| Crystal | Space group | Theory | Remark | Result |
|---|---|---|---|---|
| VWO4 | P-1, No. 2 | r2SCAN+U | - | incompressibility 220 GPa |
| ordered Ta0.25Nb0.75Zn2 | P3m1, No. 156 | r2SCAN meta-GGA | - | mean Ta Bader volume 17.5 Å³; mean Nb Bader volume 16.5 Å³; mean Zn Bader volume 13.7 Å³ |
| KNpSnBr6 | P-31c, No. 163 | r2SCAN+rVV10 | - | saturation magnetic polarisation Js 0.14 T |
| BaNi12B6 | R-3m, No. 166 | r2SCAN meta-GGA | - | Ba 5d PDOS at EF (states/eV/Ba atom) 0.23; Ni 3d PDOS at EF (states/eV/Ni atom) 0.50; B 2p PDOS at EF (states/eV/B atom) 0.30 |
| UVSe3 | Pnma, No. 62 | r2SCAN meta-GGA | - | effective mass of electrons along the crystallographic c axis 2.0 mₑ; electron effective mass along [100] 6.0 mₑ; electron effective mass along the b axis 7.0 mₑ |
| Mg2Rh4InSn | P4/mmm | r2SCAN meta-GGA | - | Sn 5s PDOS per atom integrated over occupied states 1.3; occupied Sn 5s band center relative to the Fermi level -8.57 eV; Sn 5p PDOS per atom integrated over occupied states 2.8; occupied Sn 5p band center relative to the Fermi level -4.13 eV |
| ordered PdTe1.5Se0.5 | C2/m, No. 12 | r2SCAN+rVV10 | - | unscreened plasma frequency 3.42 eV; vF,rms 5.58 ×10⁵ m/s; product of resistivity and mean free path 24.5 ×10⁻¹⁶ Ω m²; minimum plasma frequency 2.46 eV; largest principal value of ωp 4.12 eV; ρλ along the most favorable axis 17.4 ×10⁻¹⁶ Ω m² |
| Ti4NbCo3 | Pmmm, No. 47 | r2SCAN meta-GGA | metallic, and in good metals electrons carry most of the heat | ratio of bulk modulus to shear modulus 2.09; longitudinal wave velocity 5.88 km s⁻¹; shear-wave speed cs 3.18 km s⁻¹; average speed of sound 3.55 km s⁻¹; characteristic Debye temperature Θ 435 K; minimum lattice thermal conductivity 1.2 W m⁻¹ K⁻¹ |
| Cu2C3N3H3I2 | Cmc21 | r2SCAN meta-GGA | - | elastic stiffness constant C44 11.6 GPa; elastic stiffness constant C55 7.9 GPa; elastic stiffness constant C66 9.1 GPa |
| Sr8Co3N8 | C2/m | r2SCAN meta-GGA | - | ΔHf -0.70 eV/atom |
| La2CoAl8 | P4/mmm, No. 123 | r2SCAN meta-GGA | - | Al 3p PDOS per atom integrated over occupied states 2.0; occupied Al 3p band center relative to the Fermi level -2.99 eV |
| ordered Ga0.5Al0.5S | C2/c, No. 15 | r2SCAN+rVV10 | - | Ga 4s PDOS per atom integrated over occupied states 1.9; DOS-weighted average of E − E_VBM over occupied Ga 4s states -3.37 eV; Ga 4p PDOS per atom integrated over occupied states 1.0; Al 3p PDOS per atom integrated over occupied states 1.6; S 3p PDOS per atom integrated over occupied states 4.7; DOS-weighted average of E − E_VBM over occupied S 3p states -3.03 eV |
| La2Mn2Ge2C | C2/m | r2SCAN meta-GGA | - | incompressibility 81 GPa |
| Ce2SiO4Se | Pbcm, No. 57 | r2SCAN+U shifted to the HSE06 gap | - | refractive index along the a axis at 589 nm 2.16; index of refraction along b at a wavelength of 589 nm 2.11; refractive index along the c axis at 589 nm 2.12 |
| AgAlTeSe | I212121 | GW (G0W0 from r2SCAN) | - | theoretical VBM–CBM gap 2.35 eV |
| Sr2CuO2IBr | I4mm, No. 107 | r2SCAN+U+rVV10 | - | average volume per atom 21.2 Å^3/atom |
| Zr3InN | P-1, No. 2 | r2SCAN meta-GGA | - | N 2p PDOS per atom integrated over occupied states 4.0; occupied N 2p band center relative to the Fermi level -5.09 eV |
| NbW4Mo3 | Pmmm, No. 47 | r2SCAN meta-GGA | - | Nb 4d PDOS per atom integrated over occupied states 4.3; occupied Nb 4d band center relative to the Fermi level -2.65 eV; W 5d PDOS per atom integrated over occupied states 4.8; occupied W 5d band center relative to the Fermi level -2.85 eV; Mo 4d PDOS per atom integrated over occupied states 5.2; occupied Mo 4d band center relative to the Fermi level -2.96 eV |
| C12H40As2Mn3N8S8 | P-1, No. 2 | r2SCAN+rVV10 | - | ΔHf -0.29 eV/atom |
| Rb3Ac2USe6 | C2/m, No. 12 | r2SCAN+rVV10 shifted to the HSE06 gap | - | theoretical absorption onset relative to the band gap 0.04 eV; direct absorption onset at α = 10 μm⁻¹ 4.11 eV; absorption coefficient at 589 nm from direct transitions 4.3 per μm; ideal solar conversion efficiency of a 0.5 micron thick PV cell without phonon-assisted absorption 28.8 % |
| CaYb(CN2)Cl2 | Cm | r2SCAN meta-GGA | - | ΔHf -1.74 eV/atom |
| YVNi2Sn2 | Pmn21, No. 31 | r2SCAN meta-GGA | - | Y-site Vzz -2.24 ×10²¹ V/m²; EFG asymmetry parameter η at the Y site 0.66; V-site Vzz -2.00 ×10²¹ V/m²; EFG asymmetry parameter η at the V site 0.64; abs(CQ) for V 2.52 MHz; max. NQR freq. (V) 0.516 MHz |
| YScZn2Sn2 | P63/mmc, No. 194 | r2SCAN meta-GGA | - | Y-site Vzz 0.36 ×10²¹ V/m²; EFG asymmetry parameter η at the Y site 0.00; Sc-site Vzz 0.13 ×10²¹ V/m²; EFG asymmetry parameter η at the Sc site 0.00; abs(CQ) for Sc 0.682 MHz; max. NQR freq. (Sc) 0.146 MHz |
| AgMnTiS4 | Imma, No. 74 | r2SCAN meta-GGA | - | average volume per atom 19.5 Å^3/atom |